Simulation summary

compound; case; theory; remark; ¹⁴N quadrupole coupling constant e²qQ/h [MHz]
aluminum nitride; osmium atom occupying an aluminum lattice site (Os_{Al}), charge +2, spin 1/2, about Cs symmetry, nucleus: N with 1 Os at 1.94 Å and 3 Al at 1.94 to 1.95 Å, 1.94 Å from the atom with the most spin; PBEsol on HSE06 geometries; the sign means little, as η is near 1; -2.21
gallium(III) nitride; complex of an aluminum atom occupying a gallium lattice site and a zinc atom occupying a gallium lattice site (Al_{Ga}–Zn_{Ga}), charge 0, spin 1/2, about C1 symmetry, nucleus: N with 3 Ga at 1.91 to 1.95 Å and 1 Zn at 1.98 Å, 3.34 Å from the atom with the most spin; PBEsol on HSE06 geometries; the sign means little, as η is near 1; -0.72